We ran PBE0-D3(BJ) on the gas-phase reaction AlF3(OMe2) → AlF3 + Me2O (remark: this method missed its lab check) and found that its bond dissociation enthalpy at 298 K is 143.4 kJ/mol and its reaction entropy at 298 K and 1 bar is 145 J/(mol K).

We ran ωB97X-D3(BJ) on gaseous WCl5(NHMe)⁻ (doublet, anion of: pentachloro(methylamido)tungsten) and found that its Hirshfeld charge on the W atom is 0.46 e, its least positive Hirshfeld charge on one Cl atom is -0.34 e, its most positive Hirshfeld charge on one Cl atom is -0.24 e, its Hirshfeld charge on the methylamido ligand is -0.12 e, its Hirshfeld spin population on the W atom is 0.81 and its lowest Hirshfeld spin population on one Cl atom is 0.01.

We ran DFT-r2SCAN on an O vacancy near the interface of amorphous Al2O3 on bixbyite In2O3(001) (7.3 Å into the bixbyite In2O3 from interface 1, total charge 0, reaction: the O vacancy + H2 → 2 H on its cations) (remark: one path at one site in one model; an end point may not be fully relaxed; may include a change elsewhere in the stack; not checked against measurements) and found that its reverse barrier is 1.36 eV.

When isolated Hf atom on free-standing monolayer 1H-MoS2 with one ring bounded by three vacant S columns (as-landed position, N_sheet = 75 with PBC) is calculated with r2SCAN+rVV10, the highest filled level relative to the vacuum (on the atom's side) is -5.41 eV and the lowest empty level relative to the vacuum (on the atom's side) is -4.90 eV.

We ran DFT-PBEsol on the band of the Si-H stretch of SiH3 bonded to Si (mixed with the symmetric Si-H stretch of SiH2 bonded to Ge and Si; 3 modes per cell) at the reacting site after the step Si2H6(g) → Si2H5* + H* (at neighbouring atoms of two dimers in one row (bare Si and bare Ge)) on bare Si(001)-2×1 (2.4 nm² per periodic cell) (remark: the product may have lower forms) and found that its mean length of the stretching bonds is 1.522 Å.

We ran rev-vdW-DF2 on Co lattice-matched in-plane to an V(110) substrate (remark: the same calculation in r2SCAN+rVV10 missed its lab check on wetting; a layer relaxed to another structure in this method) and found that its energy per atom to add monolayer 3 from the unstrained bulk metal is 0.17 eV.

When the reaction OH* + MeSO3H → O3SMe* + H2O (MeSO3H = methanesulfonic acid) on SiOCH, modeled as methylated amorphous SiO2 with 2.8 Si-CH3 and 1.4 OH per nm² (in-plane cell area 1.45 nm²) is calculated with ωB97M-V//r2SCAN+rVV10 (remark: r2SCAN+rVV10 missed its lab check on barriers; a higher saddle may lie on the way; a lower path may exist; one patch of a glass that a learned potential made; the saddle covers only part of the step; the slab may have a lower form), the activation barrier (from the adsorbed state) is 0.91 eV and the transition-state energy (relative to the separated reactants) is -0.09 eV.

We ran PBE0-D3(BJ)//ωB97X-D3(BJ) on the gas-phase electron-impact dissociative ionization CF2ICF2I + e⁻ → I⁺ + CF2ICF2 + 2e⁻ (parent molecule: tetrafluoro-1,2-diiodoethane) and found that its thermochemical threshold energy at 0 K is 12.42 eV.

When F_i-Si_C in 4H-silicon carbide (4H polytype, charge -1, on the C site with 4 Si at 1.88 to 1.90 Å, atom: Si with 4 Si at 2.12 to 2.18 Å and 1 F at 2.23 Å, part of the defect) is calculated with PBEsol ΔSCF on r2SCAN geometries (remark: such values missed their lab check; the frozen core may make Si's shifts 10 to 20% too large), the core-level Si 2p binding-energy shift (relative to the mean over Si's sites in the perfect crystal) is -3.22 eV.

We ran DFT-r2SCAN on Gd-doped layered hexagonal AlN (8.33% of cation sites, layers held flat) (+1% biaxial strain relative to the wurtzite phase's (0001) plane, one Al44Gd4N48 SQS cell) (remark: not checked against measurements) and found that its lattice constant a is 3.204 Å and its lattice constant c is 4.517 Å.

When a surface Mo atom (bonded to 10 Mo, and to F of the adsorbate; level with the adsorbate-free surface's top heavy atom; one of 9 alike) beside reacted MoF6 (split into F4Mo (on Mo) and 2 × F (on Mo)) on adsorbate-free Mo(110) (surface concentration Γ = 0.89 nm⁻²) is calculated with RPBE ΔSCF on r2SCAN+rVV10 geometries (remark: its lab check passed, but had no case like this; other products may be lower), the core-level Mo 3d5/2 binding energy (from the Fermi level, calibrated to one measured line) is 227.77 eV and the core-level Mo 3d5/2 binding-energy shift (relative to the substrate's own line) is -0.13 eV.

We ran r2SCAN+rVV10//rev-vdW-DF2 on the elementary step cyclo[C(CH2CH3)CH2CH2CH2CH]* → cyclo[C(CH2CH3)CH2CH2CHCH]* + H* on the Ir(211) surface (remark: the same calculation in rev-vdW-DF2 missed its lab check) and found that its activation barrier from the adsorbed reactant is 0.24 eV and its energy of the transition state relative to the gas-phase reactant is -2.54 eV.